We ran VASP (PBEsol with hybrid band edges) on 10^17.5 cm⁻³ Ga-doped germanium grown at a temperature of 720 °C and found that its log10 hole carrier concentration (cm-3) is 17.50, its log₁₀ of the solute saturation concentration in cm⁻³ is 20.51 and its chemical-potential supersaturation is -1.12 eV.
When 4H-SiC, doped with 10^20.7 cm⁻³ Al, grown at 2000 °C with anion share 0.5 and 10^−1 bar of hydrogen, annealed at 1200 °C is calculated with VASP (PBEsol with hybrid band edges) (remark: hydrogen from H2 or its compound with the anion, whichever gives it the lower chemical potential), the log10 hole carrier concentration (cm-3) is 17.79, the acceptor depth is 0.354 eV, the log₁₀ of the concentration of compensating charges in cm⁻³ is 19.7 and the chemical-potential supersaturation is 0.472 eV.
When Si with 10% Ge, doped with 10^19.25 cm⁻³ Ga, grown at 800 °C is calculated with HSE with exchange set by host (25% Si, 33% Ge), the log10 hole carrier concentration (cm-3) is 19.25 and the chemical-potential supersaturation is -0.0773 eV.
When GaAs (dopant: Be, doping density: 10^19.88/cm³, growth: 1000 °C at anion share 0.67) is calculated with VASP (PBEsol with hybrid band edges), the log10 hole carrier concentration (cm-3) is 19.87, the acceptor depth is 0.0202 eV, the log₁₀ of the solute saturation concentration in cm⁻³ is 20.71 and the chemical-potential supersaturation is -0.322 eV.
When GaSb doped to 10^20 cm⁻³ with zinc, grown at 700 °C in 10^−1 bar of hydrogen with the anion chemical potential a fraction 0.75 of the way from the anion-poor to the anion-rich limit, and subsequently annealed at 400 °C is calculated with VASP (PBEsol), the log10 hole carrier concentration (cm-3) is 20.00, the acceptor depth is 0.0105 eV, the log₁₀ of the solute saturation concentration in cm⁻³ is 20.75 and the chemical-potential supersaturation is -0.531 eV.
We ran VASP (PBEsol with hybrid band edges) on GaSb (dopant: Si, doping density: 10^18.5/cm³, growth: 460 °C at anion share 0.5) and found that its log10 hole carrier concentration (cm-3) is 18.50, its acceptor depth is 0.0101 eV, its log₁₀ of the concentration of compensating charges in cm⁻³ is 15.12, its log₁₀ of the solute saturation concentration in cm⁻³ is 19.17 and its chemical-potential supersaturation is -0.200 eV.
We ran HSE (33% exact exchange) defect energies with PBEsol corrections in mass action on AlSb (dopant: Be, doping density: 10^19.5/cm³, growth: 900 °C at anion share 1) and found that its log10 hole carrier concentration (cm-3) is 19.44.
We ran our DFT code (r2SCAN) on a 4H-SiC crystal grown in hydrogen (10^−4 bar, 2200 °C, anion share 1) with Al incorporated at 10^20.5 cm⁻³ and then heat-treated at 1675 °C (remark: hydrogen from H2 or its compound with the anion, whichever gives it the lower chemical potential) and found that its log10 hole carrier concentration (cm-3) is 20.50, its log₁₀ of the solute saturation concentration in cm⁻³ is 20.65 and its chemical-potential supersaturation is -0.153 eV.
When SnSe (dopant: Na, doping density: 10^19/cm³, growth: 400 °C at anion share 1) is calculated with VASP (PBEsol with hybrid band edges), the log10 hole carrier concentration (cm-3) is 19.03, the acceptor depth is 0.00163 eV, the log₁₀ of the concentration of compensating charges in cm⁻³ is 13.09 and the chemical-potential supersaturation is -0.223 eV.
When MoTe2, doped with 10^20.52 cm⁻³ Nb, grown at 800 °C with anion share 1 is calculated with VASP (PBEsol with hybrid band edges), the log10 hole carrier concentration (cm-3) is 20.52, the acceptor depth is 0.110 eV and the chemical-potential supersaturation is 0.0733 eV.
We ran VASP (PBEsol with hybrid band edges) on GaAs alloyed with 40% AlAs, C-doped to 10^19.9 cm⁻³ and grown at 900 °C with an anion share of 0.7 and found that its log10 hole carrier concentration (cm-3) is 18.48 and its chemical-potential supersaturation is 1.48 eV.
When BAs (dopant: Ge, doping density: 10^17.9/cm³, growth: 700 °C at anion share 0.9) is calculated with VASP (PBEsol), the log10 hole carrier concentration (cm-3) is 17.75, the log₁₀ of the solute saturation concentration in cm⁻³ is 18.01 and the chemical-potential supersaturation is -0.0270 eV.
When CdTe, doped with 10^18.5 cm⁻³ P, grown at 600 °C with anion share 0.1 and 10^0 bar of hydrogen, annealed at 375 °C is calculated with our DFT code (r2SCAN), the log10 hole carrier concentration (cm-3) is 18.31, the log₁₀ of the concentration of compensating charges in cm⁻³ is 15.23 and the chemical-potential supersaturation is -0.288 eV.
We ran our DFT code (r2SCAN) on magnesium-doped CuAlO2 with a dopant concentration of 10^20.1 cm⁻³, annealed at 500 °C after growth at 650 °C, an anion share of 1, a copper share of 0.5 and a hydrogen partial pressure of 10^−2 bar (remark: hydrogen from H2 or its compound with the anion, whichever gives it the lower chemical potential) and found that its log10 hole carrier concentration (cm-3) is 18.18, its log₁₀ of the solute saturation concentration in cm⁻³ is 21.29 and its chemical-potential supersaturation is -0.422 eV.
When GaAs (dopant: Mg, doping density: 10^19.8/cm³, growth: 1000 °C at anion share 0.6) is calculated with VASP (PBEsol), the log10 hole carrier concentration (cm-3) is 19.80, the acceptor depth is 0.0202 eV, the log₁₀ of the solute saturation concentration in cm⁻³ is 19.99 and the chemical-potential supersaturation is -0.101 eV.
We ran HSE with exchange set by host (25% Si, 33% Ge) on 10^19.43 cm⁻³ Ga-doped silicon grown at a temperature of 1100 °C and found that its log10 hole carrier concentration (cm-3) is 19.43, its log₁₀ of the concentration of compensating charges in cm⁻³ is 12.32, its log₁₀ of the solute saturation concentration in cm⁻³ is 19.90 and its chemical-potential supersaturation is -0.238 eV.
When BAs (dopant: Be, doping density: 10^18/cm³, growth: 900 °C at anion share 1) is calculated with our DFT code (r2SCAN), the log10 hole carrier concentration (cm-3) is 17.86, the acceptor depth is 0.0464 eV, the log₁₀ of the solute saturation concentration in cm⁻³ is 19.52 and the chemical-potential supersaturation is -0.633 eV.
We ran VASP (PBEsol) on ZnSe (dopant: N, doping density: 10^18/cm³, growth: 600 °C at anion share 0) and found that its log10 hole carrier concentration (cm-3) is 17.76, its acceptor depth is 0.0820 eV and its chemical-potential supersaturation is 0.150 eV.
When CuInSe2 with 30% CuGaSe2, doped with 10^18 cm⁻³ Zn, grown at 900 °C with anion share 1 and copper share 1 is calculated with VASP (PBEsol with hybrid band edges), the log10 hole carrier concentration (cm-3) is 18.23 and the chemical-potential supersaturation is -0.925 eV.
When 10^19.9 cm⁻³ Ga-doped Ge–50 at.% Si grown at a temperature of 900 °C is calculated with VASP (PBEsol), the log10 hole carrier concentration (cm-3) is 19.90, the log₁₀ of the solute saturation concentration in cm⁻³ is 20.68 and the chemical-potential supersaturation is -0.366 eV.
We ran VASP (PBEsol with hybrid band edges) on InSe (dopant: Mg, doping density: 10^20/cm³, growth: 600 °C at anion share 0.8) and found that its log10 hole carrier concentration (cm-3) is 14.76, its acceptor depth is 0.119 eV and its chemical-potential supersaturation is 0.683 eV.
We ran VASP (PBEsol with hybrid band edges) on CuI (dopant: Li, doping density: 10^16/cm³, growth: 350 °C at anion share 0.69) and found that its log10 hole carrier concentration (cm-3) is 19.05, its acceptor depth is 0.150 eV, its log₁₀ of the concentration of compensating charges in cm⁻³ is 18.18, its log₁₀ of the solute saturation concentration in cm⁻³ is 21.44 and its chemical-potential supersaturation is -0.672 eV.
We ran VASP (PBEsol with hybrid band edges) on GaP (dopant: Zn, doping density: 10^17/cm³, growth: 900 °C at anion share 0.6) and found that its log10 hole carrier concentration (cm-3) is 16.97, its acceptor depth is 0.0451 eV, its log₁₀ of the concentration of compensating charges in cm⁻³ is 14.15 and its chemical-potential supersaturation is -1.10 eV.
We ran our DFT code (r2SCAN) on ZnTe, doped with 10^20.6 cm⁻³ Li, grown at 1000 °C with anion share 1 and found that its log10 hole carrier concentration (cm-3) is 20.45, its log₁₀ of the solute saturation concentration in cm⁻³ is 20.75 and its chemical-potential supersaturation is -0.0417 eV.
When GaSb (dopant: Be, doping density: 10^19.55/cm³, growth: 700 °C at anion share 1) is calculated with our DFT code (r2SCAN), the log10 hole carrier concentration (cm-3) is 19.55, the log₁₀ of the solute saturation concentration in cm⁻³ is 20.65 and the chemical-potential supersaturation is -0.623 eV.
When SnS (dopant: Li, doping density: 10^19.6/cm³, growth: 450 °C at anion share 1) is calculated with our DFT code (r2SCAN), the log10 hole carrier concentration (cm-3) is 19.98, the log₁₀ of the concentration of compensating charges in cm⁻³ is 12.84, the log₁₀ of the solute saturation concentration in cm⁻³ is 20.45 and the chemical-potential supersaturation is -0.252 eV.
When a solid solution of 15 mol% BP in BAs, Be-doped at a level of 10^19 cm⁻³, after growth at 900 °C with anion share 0.5 is calculated with VASP (PBEsol), the log10 hole carrier concentration (cm-3) is 19.00, the log₁₀ of the solute saturation concentration in cm⁻³ is 19.77 and the chemical-potential supersaturation is -0.333 eV.
We ran VASP (PBEsol with hybrid band edges) on BP (dopant: Be, doping density: 10^20.35/cm³, growth: 1100 °C at anion share 0.8) and found that its log10 hole carrier concentration (cm-3) is 20.13, its acceptor depth is 0.0792 eV, its log₁₀ of the solute saturation concentration in cm⁻³ is 18.54 and its chemical-potential supersaturation is 0.915 eV.
When InP (dopant: Mg, doping density: 10^17.1/cm³, growth: 475 °C at anion share 0.7) is calculated with VASP (PBEsol with hybrid band edges), the log10 hole carrier concentration (cm-3) is 16.16, the acceptor depth is 0.0331 eV, the log₁₀ of the concentration of compensating charges in cm⁻³ is 16.79 and the chemical-potential supersaturation is 0.0923 eV.
When MoSe2 (dopant: As, doping density: 10^18.5/cm³, growth: 650 °C at anion share 0.3) is calculated with VASP (PBEsol), the log10 hole carrier concentration (cm-3) is 18.09, the acceptor depth is 0.0894 eV, the log₁₀ of the solute saturation concentration in cm⁻³ is 19.04 and the chemical-potential supersaturation is -0.135 eV.
When MoS2 doped to 10^19.9 cm⁻³ with niobium, grown at 900 °C in 10^−3.5 bar of hydrogen with the anion chemical potential a fraction 0.4 of the way from the anion-poor to the anion-rich limit, and subsequently annealed at 425 °C is calculated with our DFT code (r2SCAN) (remark: hydrogen from H2 or its compound with the anion, whichever gives it the lower chemical potential), the log10 hole carrier concentration (cm-3) is 19.90, the log₁₀ of the solute saturation concentration in cm⁻³ is 20.45 and the chemical-potential supersaturation is -0.299 eV.
We ran our DFT code (r2SCAN) on WS2 (dopant: Nb, doping density: 10^20.6/cm³, growth: 900 °C at anion share 0.8) and found that its log10 hole carrier concentration (cm-3) is 20.60, its acceptor depth is 0.110 eV and its chemical-potential supersaturation is -0.100 eV.